DFT results

crystal & symmetry & system & functional & remark & result \\
\hline
low-density SiO$_2$ glass & - & one HCl molecule, most stable location in one simulation box, center-to-nearest-atom distance in undisturbed glass: 3.29 Å, shortest contact: H···O 2.01 Å & r²SCAN on r²SCAN+rVV10 geometries & not checked against measurements; the glass is a bond-switching model & gas insertion energy E$_{ins}$ (w.r.t. the free gas, negative for binding) -0.23 eV \\
titanium disilicide (TiSi$_2$) & #70 & He trapped at a vacancy of Ti, 10 Si and 4 Ti around He, counting the energy to form the vacancy, He dissolved from its own gas, removed Ti placed in a pure Ti reservoir & PBEsol on rescaled r²SCAN geometries & not checked against measurements & dissolution energy neglecting zero-point vibrations 5.24 eV; dissolution energy with r2SCAN zero-point correction 5.34 eV \\
molybdenum (Mo) & #229 & N$_{\mathrm{i}}$ defect, lowest-energy site, N coordinated by 6 Mo, relative to gas-phase N$_2$ & r²SCAN+rVV10 on rescaled r²SCAN geometries & the same calculation in r2SCAN missed its lab check on heats of solution & dissolution energy neglecting zero-point vibrations 0.47 eV; dissolution energy with r2SCAN zero-point correction 0.49 eV \\
copper dialuminide (CuAl$_2$) & #140 & Mo$_{\mathrm{Al}}$ defect & RPBE on r²SCAN geometries & not checked against measurements & Mo impurity formation energy, referenced to bulk Mo and bulk Al 0.85 eV \\
hydrogenated amorphous silicon nitride (SiN:H) with 20% H (modelled as Si44N62H26) & - & one CO2 molecule, at one cell's lowest site, centred 2.26 Å from the nearest atom of the undisturbed glass, closest contact O to H 2.23 Å & r²SCAN+rVV10 & not checked against measurements; the glass is a bond-switching model; for the intact gas, which may also react with the glass & gas insertion energy E$_{ins}$ (w.r.t. the free gas, negative for binding) -0.66 eV; zero-point vibrational energy (ZPVE) correction to the solution energy 0.02 eV \\
organosilica glass (SiCOH) with Si:CH3 = 3:2 (model composition Si$_{27}$C$_{18}$O$_{45}$H$_{54}$) & - & one Ne atom, most stable location in one simulation box, center-to-nearest-atom distance in undisturbed glass: 2.25 Å, shortest contact: Ne···H 2.54 Å & rev-vdW-DF2 on r²SCAN+rVV10 geometries & not checked against measurements; the glass is a bond-switching model & gas insertion energy E$_{ins}$ (w.r.t. the free gas, negative for binding) -0.09 eV \\
tungsten disilicide (WSi$_2$) & #139 & B trapped at a vacancy of W, B with 4 Si and 3 W neighbors, incl. vacancy formation, μ_B from B$_2$H$_6$ with H$_2$ released, μ_W from pure W & r²SCAN & not checked against measurements; vacancy energies converge slowly with the cell's size in this crystal & dissolution energy neglecting zero-point vibrations 5.30 eV; ZPE-corrected solution energy 4.97 eV \\
NbC & Fm-3m & Co on Nb's site & optB86b-vdW on r²SCAN geometries & not checked against measurements & Co impurity formation energy, referenced to bulk Co and bulk Nb 3.78 eV \\
interstitial Rh atom in organosilicate glass (SiCOH) with a single methyl group per Si & - & charge state +1, E$_F$ at midgap, averaged over the lowest-energy site of each cell & r²SCAN+rVV10 on r²SCAN geometries & not checked against measurements; the glass is a bond-switching model & solution energy relative to bulk Rh 3.97 eV; solution energy relative to an isolated Rh atom -1.81 eV \\
Ta2C & P-3m1 & Cu on Ta's site, rich limits set by the pure elements or spontaneous vacancies, ignoring other compounds & optB86b-vdW on r²SCAN geometries & not checked against measurements & defect formation energy of dissolved Cu, Ta-rich chemical potentials, bulk Cu reference 3.38 eV; defect formation energy of dissolved Cu, C-rich chemical potentials, bulk Cu reference 2.38 eV \\
amorphous Si4O5N2 & - & one NO molecule, at one cell's lowest site, centred 2.69 Å from the nearest atom of the undisturbed glass, closest contact N to O 2.72 Å & PBE0-D3(BJ) on r²SCAN+rVV10 geometries & not checked against measurements; a learned potential made the glass; the search can miss sites where the gas takes an electron or reacts & gas insertion energy E$_{ins}$ (w.r.t. the free gas, negative for binding) -0.16 eV \\
diniobium nitride (Nb$_2$N) & #162 & Mo$_{\mathrm{i}}$ defect & r²SCAN & not checked against measurements; a lower, disordered structure isn't counted & solution energy of Mo relative to bulk Mo 6.65 eV \\
iridium monosilicide (IrSi) & #62 & H trapped at a vacancy of Ir, H with 1 Ir and 1 Si neighbors, including Ir vacancy formation, chemical potentials from gaseous H$_2$ for H and the pure element for Ir & RPBE on rescaled r²SCAN geometries & not checked against measurements & dissolution energy neglecting zero-point vibrations 1.75 eV; dissolution energy with r2SCAN zero-point correction 1.82 eV \\
Nb4N3 & I4/mmm & Cu on Nb's site, the lowest of the inequivalent sites & optB86b-vdW on r²SCAN geometries & not checked against measurements & Cu impurity formation energy, referenced to bulk Cu and bulk Nb 2.51 eV \\
rhodium metal (Rh) & #225 & P trapped at a vacancy, P neighboring 12 Rh, incl. vacancy formation, μ_P from P2(g) & r²SCAN & not checked against measurements & dissolution energy neglecting zero-point vibrations -1.28 eV \\
Ta$_4$N$_5$ & #87 & Al$_{\mathrm{N}}$ defect, most favorable crystallographically distinct site & optB86b-vdW on r²SCAN geometries & not checked against measurements & dissolution energy of Al with bulk Al and N$_2$ as reference states 2.91 eV \\